formula, space group, observed, theory, electron effective mass m* [m_e]
orthorhombic Cu2SiSeS2, Imm2, -, r²SCAN, 0.37
perovskite HfCaS3, -, -, r2SCAN+rVV10, 0.52
tetragonal Sn2InI5, I4/mcm, -, r2SCAN+rVV10, 0.33
trigonal Cd2MgAs2, P-3m1, -, r2SCAN+rVV10, 0.18
cubic AgCs2SbI6, Fm-3m, -, r2SCAN+rVV10, 0.21
cubic InCoK2H6, Fm-3m, -, r²SCAN, 0.43
orthorhombic CuBaSbSe3, Cmcm, -, r²SCAN, 0.30
tetragonal CdP2, I4122, -, r2SCAN+rVV10, 0.31
triclinic In2Pb2IBr5, P1, -, r²SCAN, 0.68
monoclinic InCaCl4, C2/m, -, r2SCAN+rVV10, 0.68
tetragonal InNi2Zr2Sb, P-4m2, -, r2SCAN+rVV10, 0.80
hexagonal TiBaS3, P63mc, -, r2SCAN+rVV10, 0.68
tetragonal SnCaBaS4, I-4, -, r²SCAN, 2.16
orthorhombic Cu2CaSiSe4, I222, -, r²SCAN, 0.40
trigonal Th3Ba3Sb2As4, P-3m1, -, r2SCAN+rVV10, 0.26
tetragonal WAg2S4, I-42m, -, r²SCAN, 2.32
tetragonal ordered InI0.5Br0.5, P4/mmm, -, r2SCAN+rVV10, 0.38
tetragonal GaZn4PS4, I-4, -, r²SCAN, 0.20
orthorhombic NbSr2O3N, Immm, -, r²SCAN, 0.28
tetragonal LiRbO, P4/nmm, -, r²SCAN, 0.43
BaCd3Te4, P3121, -, r2SCAN+rVV10, 0.25
tetragonal TiCaN2, P4/nmm, -, r²SCAN, 0.35
MgZnO2, I41/amd, -, PBE, 0.27
tetragonal BeNaAs, P4/nmm, -, r²SCAN, 0.46
double perovskite AgCs2SbCl6, -, -, r²SCAN, 0.37
orthorhombic GeBr2, Pbcn, -, r²SCAN, 0.41
α-Al2ZnS4, -, -, r²SCAN, 0.45
orthorhombic ZnK2O2, Ibam, -, r²SCAN, 0.39
ZnSe, -, electron mass 0.16 m_e (cubic), r²SCAN, 0.13
monoclinic BiSbI4Cl2, Cm, -, r2SCAN+D4, 0.45
cristobalite-type BPO4, I-4, -, r²SCAN, 0.57
Pb2AlSbO6, R3m, -, r²SCAN, 0.37